Simulation summary

[r²SCAN+rVV10] hydroxylated α-cristobalite SiO2(101) (single silanols, 4.9 OH/nm²), surface O atom (bonded to H, and to S of the adsorbate; accepting an H bond from O, donating an H bond to O; 0.5 Å above the adsorbate-free surface's top heavy atom) beside reacted atomic S (turned into HOS (with OH from the slab, on Si)), θ = 0.61 nm⁻² (remark: other products may be lower): bond length O-H = 0.98 Å, bond length O-S (to the adsorbate) = 1.69 Å, hydrogen-bond length from H to its acceptor (accepted from O) = 1.80 Å, hydrogen-bond length from H to its acceptor (donated to O) = 1.81 Å